Simulation summary

compound & symmetry & system & functional & V/N [A^3/atom] \\
\hline
AuNi$_{2}$Sn$_{2}$ & P3m1 & at 12 GPa & HSE12 & 15.5 \\